## 4H-SiC (P63mc), N on C's site next to Si on C's site, 4H polytype, charge 0, spin 1/2, on the hexagonal site of C and the quasi-cubic site of C, about Cs symmetry
r²SCAN on HSE06 geometries results
remark: this charge is never the stable one
sum of C atomic spin populations: 0.26 electrons
sum of N atomic spin populations: 0.06 electrons
sum of Si atomic spin populations: 0.68 electrons

## H/W(110) at a coverage of 7.1 atoms/nm², recoil ejection of H from the surface, kick along the outward normal to the H atom, which has 3 H-W bonds to the surface and is outermost, 0.85 nm² cell at 0 K
r²SCAN results
remark: this method missed its lab check on differences between elements' cohesive energies
ΔE for removal of neutral H to infinity (all atoms frozen): 3.14 eV

## diffusion of the N vacancy along the Σ5 (210)[001] symmetric tilt grain boundary in rock-salt TiN
PBEsol results
remark: not checked against measurements
segregation energy of the defect from the TiN lattice interior (negative = trapped at the boundary): -0.01 eV

## AlN(000$\bar{1}$) covered with H, reaction NH2(g) + H* → NH3(g) (abstraction by a radical) at a surface N atom, H on three top atoms in four, 1.00 nm² cell
HSE06-D3(BJ)//r²SCAN+rVV10 results
remark: r2SCAN+rVV10 missed its lab check on barriers; the barrier may be largely the molecule's release from another site
E$_{a}$ (from the adsorbed state): 0.50 eV
saddle-point energy relative to the reactant asymptote: 0.02 eV
reverse barrier height measured from the adsorbed product state: 0.48 eV

## a single Re adatom on Co(0001), unreacted with the surface
RPBE results
remark: the same calculation in r2SCAN+rVV10 missed its lab check
adatom binding energy E$_{b}$, free-atom reference (positive = bound): 3.84 eV

## alpha-quartz germanium dioxide (P3$_{1}$21), complex of Si on the Ge site and Hf on the Ge site, charge 0, C1 symmetry, local vibrational mode: the 5th highest of 9, in a phonon gap
r²SCAN results
remark: its lab check passed, but had no case like this
harmonic vibrational frequency shift on substituting ³⁰Si for the defect's ²⁸Si: -7.6 cm-1
Δω$_{harm}$ (¹⁶O → ¹⁸O at an O site 1.62 Å from the defect Si): -7.7 cm-1

## α-cristobalite SiO$_{2}$(101) slab with single (Q3) silanols at a coverage of 4.9 nm⁻², N atom (in C16H41N4Nb; bonded to H, 2 C and Nb; donating an H bond to O; N-C 1.49 Å, N-Nb 2.38 Å) of reacted Nb(NtBu)(NEt2)3 (turned into C16H41N4Nb (with H2 from the slab, on O)), coverage 0.61 per nm²
HSE06 ΔSCF on r²SCAN+rVV10 geometries results
remark: not checked against measurements; other products may be lower
core-level N 1s binding-energy shift (relative to N bonded to 2 C and Nb in gaseous Nb(NtBu)(NEt2)3, a mean over 3 such atoms): 2.93 eV

## reaction CoCp(CO)2* → Co(cyclo[CCHCHCHCH])(CO)2* + H* on Si-terminated CoSi2(111) precovered with 2.7 N(CH3)2 per nm², 1.49 nm² cell
harmonic transition-state theory on r²SCAN+rVV10//rev-vdW-DF2 results
remark: the same calculation in rev-vdW-DF2 missed its lab check on clean surfaces' barriers; may be too fast, as any rise to the separated fragments isn't counted
log10 of the forward rate coefficient in s⁻¹ at 200 °C: 0.8
log10 of the forward rate coefficient in s⁻¹ at 300 °C: 2.8
log10 of the forward rate coefficient in s⁻¹ at 400 °C: 4.3
log10(s$_{r}$) at 300 °C, with s$_{r}$ the reactive sticking coefficient without blocking by the layer: -3.1

## (100) surface of Si$_{0.5}$Ge$_{0.5}$ whose dimers each carry OH on silicon and H on germanium, on alternate sides of the row, etch step (*Ge)2(*GeH)Si(OH) + HF(g) → (*Ge)(*GeH)SiF(OH) + *GeH (HF breaking the Si-Ge back bond), at the Si that starts bonded to O at 1.66, Ge at 2.38, Ge at 2.39 and Ge at 2.46 Å, whose 2.38 Å bond breaks, 1.22 nm² cell
RPBE//r²SCAN+rVV10 results
remark: r2SCAN+rVV10 missed its lab check on barriers; one random arrangement of the alloy
energy barrier from the adsorbed reactants to the transition state: 1.74 eV
saddle-point energy relative to the separated-reactant asymptote: 1.40 eV
reverse barrier: 1.54 eV

## wurtzite GaN (P63mc), Li on Ga's site next to Zn on Ga's site, charge -1, spin 1, about Cs symmetry, nucleus: Ga with 4 N at 1.92 to 1.95 Å, 1.95 Å from the atom with the most spin
HSE06 results
remark: the isotropic part lacks core polarization
Fermi contact term for ⁶⁹Ga: -48.2 MHz
⁶⁹Ga anisotropic hyperfine parameter b (A∥ = a + 2b): 1.25 MHz

## amorphous InGaZnO_x (In/Ga/Zn molar ratio 2/3/1), O atom (bonded to 1 In and 2 Ga; 3.60 Å from the defect) at an O vacancy (charge 0; the missing O was bonded to 1 In and 2 Ga; nearest metals Ga at 1.6 Å, Ga at 1.6 Å, In at 2.3 Å, Ga at 3.5 Å and Ga at 3.8 Å)
HSE06 on r²SCAN geometries results
remark: such values missed their lab check; a learned potential made the glass
¹⁷O quadrupole coupling constant (C_Q): 4.53 MHz

## HfO$_{2}$($\bar{1}$11) (monoclinic, hydroxylated, 2.3 terminal OH + 2.3 bridging OH + 2.3 H$_{2}$O per nm²), C atom (in C2H6In; bonded to 3 H and In; one of 2 alike) of the adsorbed product of the step O-H* + InMe3 → O-InMe2* + CH4, coverage 0.76 per nm²
PBEsol ΔSCF on r²SCAN+rVV10 geometries results
remark: its lab check passed, but had no case like this; the product may have lower forms
binding energy E$_{b}$ of the carbon 1s level with respect to the vacuum level of the surface without adsorbates (calibrated to one measured line): 288.83 eV

## one Pd adatom at the triangular-microfaceted B step of the Al(111) surface
r²SCAN+rVV10 results
remark: this method missed its lab check on metal adatoms; the adatom is metastable, as it's lower once it enters or rearranges the surface
step-foot adsorption energy, E$_{ads}$ = E(slab+atom) − E(slab) − E(atom): -5.527 eV

## single Au adatom on Au(111) under 3% biaxial tensile strain
r²SCAN+rVV10 results
remark: this method missed its lab check on metal adatoms
energy of adsorption from the free atom (negative for stable adsorption): -3.217 eV

## (Na, Nb) co-substituted perovskite BaTiO$_{3}$ (1 Na on Ba sites and 1 Nb on Ti sites per 8 formula units), one quasi-random cell, stress-free, space group R3m, pseudocubic axes a ≤ b ≤ c, single domain at 0 K and fixed strain
LDA results
remark: the same calculation in r2SCAN+rVV10 missed its lab check; the cell is polar, so this may be a frozen ferroelectric's response
lowest principal static k-value: 54.9
median eigenvalue of the static permittivity tensor ε$_{s}$: 92.2
static dielectric constant κ along the highest-permittivity principal axis: 92.2

## F⁻-mediated splitting of SiF$_{3}$-OSi(OH)$_{3}$ (SiO$_{2}$ model cluster) at its Si–O bond under aqueous conditions, no further explicit waters, etchant at 1 mol/L, associative path
DLPNO-CCSD(T)/CBS//B3LYP-D4 plus ωB97M-V/SMD solvation results
remark: this method missed its lab check; the change with temperature is unreliable; rough, as its top isn't a saddle; with so few waters the barrier may be far off
log10 of the per-bond transition state theory rate in s⁻¹ at 80 °C in 1 M etchant: -7.2

## Re diffusion along the Σ = 9 (114)[1$\bar{1}$0] symmetric tilt boundary in body-centered cubic Mo
r²SCAN results
remark: this method missed its lab check
E(substitutional Re) − E(most stable Re state there): 0.00 eV
ΔE of the Re interstitial or interstitialcy vs. the most stable Re configuration there: 1.60 eV

## AlH(CH$_{3}$)$_{2}$_ads + CuI_ads → AlH(CH$_{3}$)$_{2}$I_ads + Cu_ads on mixed Al/Cu-terminated θ-CuAl$_{2}$(101)
harmonic transition-state theory on optB88-vdW//rev-vdW-DF2 results
remark: the same calculation in rev-vdW-DF2 missed its lab check on barriers; a bond is so stretched that an adsorbate may be little more than its pieces
lg(k$_{rev}$/s⁻¹) at 300 °C, site-normalised, unit coverages: 7.7

## Ti substituting for Sc at the coincidence interface of Al3Sc(111) with Si-terminated 3C-SiC(111), one solute atom per 1.16 nm², matched at 4:13 surface cells, rotated by 13.9°, SiC strained by 4.1% and 4.1%
PBEsol results
remark: not checked against measurements; an idealized interface, with no sites tried inside the SiC
segregation energy at the most stable site, relative to a substitutional site in bulk Al$_{3}$Sc (negative = favorable segregation): -0.79 eV

## the product complex of the gas-phase protolysis Mo(N(CH3)2)4 + CH3CH(CH3)OH → Mo(CH3CH(CH3)O)(N(CH3)2)3 + HN(CH3)2, singlet
r²SCAN-D4//ωB97X-D3(BJ) results
remark: not checked against measurements
relative enthalpy at 298 K (vs. separated reactants): -54.8 kJ/mol

## (0001)-oriented hexagonal La$_{2}$O$_{3}$ with a hydroxylated surface (OH coverage: 10.0 nm⁻²), band of the Si-O stretch of O bonded to three La and Si (mixed with the symmetric La-O stretch of O bonded to three La and Si; one mode per cell) at the reacting site after the step O-H* + SiMe3(NMe2) → O-SiMe3* + HNMe2, 1.2 nm² cell
PBEsol results
remark: one of several forms of this termination; the product may have lower forms
mean bond distance of the stretching bonds: 1.638 angstrom

## C dangling bond (backed by three Si, a C adatom over a second-layer C) with added F near the interface of nitrided SiO2 on the polar faces of 4H-SiC, 0.4 Å into the amorphous SiO2 from interface 1, the Si face, (0001), of 4H-SiC against nitrided SiO2
TASK results
remark: one site in one model; shallow levels aren't counted; a lower structure may be missing
equilibrium defect charge for any Fermi-level position in the band gap of 4H-SiC: 0.00 e

## reaction Al(C2H5)2(Cp)* → Al(C2H5)2* + (Cp)* on Al-terminated NiAl(100)
optB88-vdW//rev-vdW-DF2 results
remark: the same calculation in rev-vdW-DF2 missed its lab check; no saddle was found on the path
maximum energy along the proposed reaction path, relative to the gas-phase reactant: -2.76 eV

## monoclinic ZrO2 (P21/c), Os on Zr's site, charge 0, spin 1, about C1 symmetry, nucleus: Zr with 7 O at 2.06 to 2.33 Å, 3.36 Å from the atom with the most spin
HSE06 results
remark: hardly checked against measurements for such a metal; the isotropic part is numerically unsure by about 3 MHz; the isotropic part lacks core polarization
smallest-magnitude principal value of the ⁹¹Zr hyperfine tensor: -7.64 MHz
intermediate-magnitude principal value of the ⁹¹Zr hyperfine tensor: -8.08 MHz
largest-magnitude principal value of the ⁹¹Zr hyperfine tensor: -9.99 MHz